Computed values

DFT (PBEsol) gives LiY3Pd2Hg2 [R-3m] a theoretical band gap of 0.0 eV.
rev-vdW-DF2 gives SiCN2H5BrCl2 [Pmm2] (at 0.5 GPa) a theoretical band gap of 1.2 eV.